DFT results

| Compound | Space group | Case | Method | Result |
|---|---|---|---|---|
| BeZn5S3Te3 | P3m1 | - | PBEsol | lowest optical phonon at the zone centre (negative if imaginary) 29.32 cm⁻¹; mean lattice thermal conductivity at 300 K 8.749 W/(m K); lattice thermal conductivity across the c axis at 300 K 10.37 W/(m K); mean lattice thermal conductivity at 300 K with a single isotope of each element 9.092 W/(m K) |
| bct silicon | I4/mmm | at a pressure of 2 GPa | r²SCAN | lowest optical phonon at the zone centre (negative if imaginary) 151.5 cm⁻¹ |
| Sc4CuPd3 | P4/mmm | - | PBEsol | lowest optical phonon at the zone centre (negative if imaginary) 65.41 cm⁻¹; resistivity from phonons at 300 K (in the basal plane) 13.38 μΩ cm; resistivity from phonons at 300 K (along c) 31.66 μΩ cm; electron-phonon coupling constant λ 0.345; electrons' mean free path at 300 K 6.901 nm |
| sinoite (disilicon dinitride oxide) | - | under biaxial strain of -4.5% in the (010) plane | r²SCAN | lowest optical phonon at the zone centre (negative if imaginary) 213.1 cm⁻¹; mean lattice thermal conductivity at 300 K 82.03 W/(m K); mean lattice thermal conductivity at 300 K with a single isotope of each element 83.22 W/(m K) |
| Mg2Cu3In | Cmmm | - | PET-OMat-S (machine-learned potential) | lowest optical phonon at the zone centre (negative if imaginary) 49.35 cm⁻¹ |
| MgCd2Se3 | Cmc21 | under biaxial strain of -2% in the (001) plane | r²SCAN | lowest optical phonon at the zone centre (negative if imaginary) 36.39 cm⁻¹ |
| SnGe6C | P3m1 | - | MACE-MPA-0 (machine-learned potential) | lowest optical phonon at the zone centre (negative if imaginary) 37.77 cm⁻¹ |
| MgRh2O6 | P-31m | - | PBEsol | lowest optical phonon at the zone centre (negative if imaginary) 183.8 cm⁻¹ |
| Pb2SSe | I41/amd | - | HSE06 | lowest optical phonon at the zone centre (negative if imaginary) -33.79 cm⁻¹ |
| ordered Mg0.25Zn0.75Se0.5Te0.5 | P3m1 | at a pressure of 2 GPa | PBEsol+U+D3(BJ)+SOC | lowest optical phonon at the zone centre (negative if imaginary) 18.75 cm⁻¹ |
| AgCuAl2 | Pmmm | - | GAM | lowest optical phonon at the zone centre (negative if imaginary) 65.87 cm⁻¹ |
| NaLi2BrI2 | I4/mmm | at 1 GPa | r²SCAN | lowest optical phonon at the zone centre (negative if imaginary) 50.19 cm⁻¹; mean electronic relative permittivity 3.492; long-wavelength refractive index (mean over directions) 1.869; birefringence (extraordinary less ordinary index) -0.019 |
| Mg2PtRhCu4 | I4/mmm | - | SevenNet-l3i5 (machine-learned potential) | lowest optical phonon at the zone centre (negative if imaginary) 53.00 cm⁻¹ |
| LaNi2Ga2 | I4/mmm | cell parameters taken from LaAg2Ga2 | HSE06 | lowest optical phonon at the zone centre (negative if imaginary) -30.10 cm⁻¹ |
| IrB | P-6m2 | - | PBEsol | lowest optical phonon at the zone centre (negative if imaginary) 423.4 cm⁻¹ |
| Al6PAs5 | C222 | under biaxial strain of -1.5% in the (001) plane | PBEsol | lowest optical phonon at the zone centre (negative if imaginary) 86.30 cm⁻¹; mean lattice thermal conductivity at 300 K 41.98 W/(m K); mean lattice thermal conductivity at 300 K with a single isotope of each element 41.98 W/(m K) |
| Hf2SiO | P63/mmc | - | r²SCAN | lowest optical phonon at the zone centre (negative if imaginary) 60.61 cm⁻¹ |
| ordered Ba0.5Ca0.5F2 | Cmc21 | - | PBEsol | lowest optical phonon at the zone centre (negative if imaginary) 64.37 cm⁻¹; mean electronic relative permittivity 2.307; long-wavelength refractive index (mean over directions) 1.519 |
| HfPtAgCu | I-4m2 | - | PBEsol | lowest optical phonon at the zone centre (negative if imaginary) 102.4 cm⁻¹; resistivity from phonons at 300 K (in the basal plane) 23.91 μΩ cm; resistivity from phonons at 300 K (along c) 62.03 μΩ cm; electron-phonon coupling constant λ 0.263; electrons' mean free path at 300 K 8.834 nm |
| Nb2W2CN | I-4m2 | - | PBEsol | lowest optical phonon at the zone centre (negative if imaginary) 143.9 cm⁻¹; resistivity from phonons at 300 K (in the basal plane) 19.62 μΩ cm; resistivity from phonons at 300 K (along c) 25.68 μΩ cm; electron-phonon coupling constant λ 0.421; electrons' mean free path at 300 K 5.962 nm |
| HfCuGe | P63mc | cell parameters taken from HfCuSn | PET-OMat-S (machine-learned potential) | lowest optical phonon at the zone centre (negative if imaginary) 78.91 cm⁻¹ |
| LuO2 | Immm | - | PBEsol | lowest optical phonon at the zone centre (negative if imaginary) -117.2 cm⁻¹ |
| dinickel boride | I4/mcm | at a pressure of 1.5 GPa | PET-MAD-S 1.6 (machine-learned potential) | lowest optical phonon at the zone centre (negative if imaginary) 131.2 cm⁻¹ |
| BaSr2S3 | P-3m1 | - | PBEsol | lowest optical phonon at the zone centre (negative if imaginary) 74.79 cm⁻¹; mean lattice thermal conductivity at 300 K 5.023 W/(m K); lattice thermal conductivity across the c axis at 300 K 5.034 W/(m K); lattice thermal conductivity along the c axis at 300 K 5.001 W/(m K); mean lattice thermal conductivity at 300 K with a single isotope of each element 5.053 W/(m K) |